Simulation summary

Formula & Symmetry & Case & Method & Remark & Result \\
\hline
V$_{2}$WMo$_{2}$(0001) surface & R$\bar{3}$m & 13.3 Å thick film & HSE06 & - & workfunction 3.87 eV \\
ScO & R-3m & (11-20) surface, 4.9 Å film & r2SCAN & - & workfunction 2.88 eV \\
Hf$_{5}$Mn$_{4}$Fe(101) surface & P4/mmm & 12.2 Å thick film & PBEsol & - & workfunction 3.64 eV \\
ordered In$_{0.25}$Ga$_{0.75}$P$_{0.25}$As$_{0.75}$ & R3m & - & PBEsol & - & volume 23.3 Å^3/atom \\
Pb$_{2}$SnSeTe$_{2}$ & P1 & neutral Pb antisite on the Sn site (next to 1 Se and 5 Te), 24-atom supercell, elemental reference states & PET-OMat-S (machine-learned potential) & - & energy of formation -0.23 eV \\
CaThBr$_{6}$ & Pmma & - & rVV10 & - & harmonic mean of the directional hole effective masses 0.965 m_0; G$_{H}$ 11.26 GPa; isotropic Young's modulus in the Voigt–Reuss–Hill (VRH) scheme 29.74 GPa; VRH Poisson's ratio 0.321 \\
Sb$_{3}$AsS$_{6}$ & - & neutral S-site vacancy (site 5 of 6) in a sheet, simulation box of 40 atoms & HSE06 & doubtful & electron affinity (EA) 4.30 eV \\
Sn$_{6}$Te$_{3}$Se$_{2}$ & C2/m & - & MS0 & - & calculated electronic band gap 0.00 eV \\
HfTiV8Si6 & C2 & neutral Si vacancy (10-fold site), 32-atom cell & r2SCAN & - & D(E) averaged from about 0.4 eV below to about 0.4 eV above E$_{F}$ 0.778 states/eV per atom \\
MoSi2-type Cr$_{2}$Al & - & Mo at the Cr position, 25% Mo doping & LDA & - & D(E) averaged from about 0.4 eV below to about 0.4 eV above E$_{F}$ 0.759 states/eV per atom \\
MgInAlSe$_{4}$ & I$\bar{4}$ & Ge at the Al position, 1-in-8 replacement & MACE-MPA-0 (machine-learned potential) & - & substitution energy E$_{sub}$ 1.88 eV \\
Ti$_{5}$Rh$_{3}$ & P4/mmm & Ta at the Ti position (site 1 of 3), 1-in-20 replacement & PBEsol & - & D(E) averaged from about 0.4 eV below to about 0.4 eV above E$_{F}$ 0.876 states/eV per atom \\
Ba$_{3}$Ti$_{2}$PbO$_{9}$ & Amm2 & neutral Ti-site vacancy, 30-atom supercell, elemental reference states & HSE06 & doubtful: it includes the strain energy of another functional's geometry & energy of formation 16.81 eV \\
IrW$_{3}$O$_{8}$ & Immm & - & SCAN & doubtful: it includes the strain energy of another functional's geometry & formation energy from the elements -1.71 eV per atom \\
LaRhNiGa2 & P4/nmm & (100) surface, 6.4 Å film & HSE06 & - & workfunction 3.65 eV \\
SiSSe & P$\bar{1}$ & O at the S position, 1-in-12 replacement & SevenNet-l3i5+D3(BJ) (machine-learned potential) & - & substitution energy E$_{sub}$ -2.26 eV \\